Computed values

1. a-Ga-Zn-O (cation ratio Ga:Zn = 1:1), O atom (bonded to 2 Ga and 1 Zn at 1.83 to 2.00 Å) (the lower in coupling of 2 such), non-defective cell, melt-quench realization 1: HSE06 on r²SCAN geometries (remark: such values missed their lab check; a learned potential made the glass) ¹⁷O quadrupole coupling constant (C_Q) 5.37 MHz
2. amorphous InGaZnO4 (cooled at 270 K/ps), O atom (bonded to 1 In, 1 Ga and 1 Zn; 3.99 Å from the defect) at interstitial H (charge +1; as a hydroxyl; nearest metals Zn at 2.4 Å, Zn at 2.6 Å, In at 2.7 Å, Ga at 3.0 Å and In at 3.0 Å): LAK on r²SCAN geometries (remark: such values missed their lab check; a learned potential made the glass; includes a lasting rearrangement of the glass) ¹⁷O quadrupole coupling constant (C_Q) 4.60 MHz
3. amorphous In2O3, O atom (bonded to 3 In; 2.73 Å from the defect) at interstitial H (charge -1; as H on metal; nearest metals In at 1.8 Å, In at 2.0 Å, In at 3.1 Å, In at 3.4 Å and In at 3.4 Å): LAK on r²SCAN geometries (remark: such values missed their lab check; a learned potential made the glass; usually not the lowest form at this charge; includes a lasting rearrangement of the glass) ¹⁷O quadrupole coupling constant (C_Q) 5.55 MHz
4. amorphous InGaZnO_x (In/Ga/Zn molar ratio 1/3/6), O atom (bonded to 2 In, 1 Ga and 1 Zn; 3.18 Å from the defect) at interstitial H (charge -1; as a hydroxyl; nearest metals Ga at 2.3 Å, Zn at 2.4 Å, Zn at 2.7 Å, Zn at 2.8 Å and In at 3.0 Å): r2SCAN (remark: such values missed their lab check; a learned potential made the glass; metals trap two of the electrons, and in HSE06 such forms are almost never as stable as charge +1) ¹⁷O quadrupole coupling constant (C_Q) -2.62 MHz, asymmetry parameter η of the electric field gradient tensor 0.57
5. a-In-Zn-O (cation ratio In:Zn = 2:1), O atom (bonded to 3 In and 1 Zn; 2.98 Å from the defect) at an O vacancy (charge +2; the missing O was bonded to 3 In and 1 Zn; nearest metals Zn at 1.9 Å, In at 2.3 Å, In at 2.6 Å, In at 2.7 Å and In at 3.2 Å): LAK on r²SCAN geometries (remark: such values missed their lab check; a learned potential made the glass) ¹⁷O quadrupole coupling constant (C_Q) 2.38 MHz
6. amorphous InGaZnO_x (In/Ga/Zn molar ratio 2/3/1), O atom (bonded to 1 In, 2 Ga and 1 Zn at 1.85 to 2.30 Å), non-defective cell, melt-quench realization 2: HSE06 on r²SCAN geometries (remark: such values missed their lab check; a learned potential made the glass) ¹⁷O quadrupole coupling constant (C_Q) -2.53 MHz
7. amorphous InGaZnO_x (In/Ga/Zn molar ratio 4/2/3), O atom (bonded to 1 In, 1 Ga and 1 Zn; 2.75 Å from the defect) at an O vacancy holding one H (charge -1; as H on metal; the missing O was bonded to 3 In and 1 Zn; nearest metals In at 1.9 Å, In at 2.2 Å, In at 2.2 Å, In at 2.4 Å and Zn at 2.9 Å): HSE06 on r²SCAN geometries (remark: such values missed their lab check; a learned potential made the glass; it may ionize in a larger cell; metals trap two of the electrons, and in HSE06 such forms are almost never as stable as charge +1) ¹⁷O quadrupole coupling constant (C_Q) 5.06 MHz
8. a-In-Ga-O (cation ratio In:Ga = 3:1), O atom (bonded to 3 Ga; 3.02 Å from the defect) at an O vacancy (charge 0; the missing O was bonded to 1 In and 2 Ga; nearest metals Ga at 1.5 Å, In at 1.9 Å, Ga at 2.4 Å, Ga at 2.7 Å and Ga at 3.5 Å): LAK on r²SCAN geometries (remark: such values missed their lab check; a learned potential made the glass) ¹⁷O quadrupole coupling constant (C_Q) 6.72 MHz
9. amorphous InGaZnO_x (In/Ga/Zn molar ratio 3/2/1), O atom (bonded to 2 In, 1 Ga and 1 Zn at 1.91 to 2.18 Å), non-defective cell, melt-quench realization 2: r2SCAN (remark: such values missed their lab check; a learned potential made the glass) ¹⁷O quadrupole coupling constant (C_Q) -2.23 MHz, asymmetry parameter η of the electric field gradient tensor 0.50
10. a-Ga-Zn-O (cation ratio Ga:Zn = 1:2), O atom (bonded to 2 Ga and 1 Zn; 2.92 Å from the defect) at an O vacancy holding two H (charge 0; as two H on metals; the missing O was bonded to 2 Ga and 1 Zn; nearest metals Ga at 1.8 Å, Zn at 2.0 Å, Zn at 2.5 Å, Zn at 2.6 Å and Zn at 3.5 Å): HSE06 on r²SCAN geometries (remark: such values missed their lab check; a learned potential made the glass; includes a lasting rearrangement of the glass) ¹⁷O quadrupole coupling constant (C_Q) 5.45 MHz
11. a-In-Ga-O (cation ratio In:Ga = 2:1), O atom (bonded to 4 In at 2.05 to 2.43 Å), non-defective cell, melt-quench realization 2: r2SCAN (remark: such values missed their lab check; a learned potential made the glass) ¹⁷O quadrupole coupling constant (C_Q) -3.19 MHz, asymmetry parameter η of the electric field gradient tensor 0.85
12. amorphous In-Ga-Zn oxide (In:Ga:Zn = 4:1:1), O atom (bonded to 2 In, 1 Ga and 1 Zn; 3.68 Å from the defect) at an O vacancy holding one H (charge +1; as H on metal; the missing O was bonded to 4 In; nearest metals In at 2.0 Å, In at 2.3 Å, In at 2.6 Å, In at 2.6 Å and In at 3.5 Å): LAK on r²SCAN geometries (remark: such values missed their lab check; a learned potential made the glass) ¹⁷O quadrupole coupling constant (C_Q) -1.51 MHz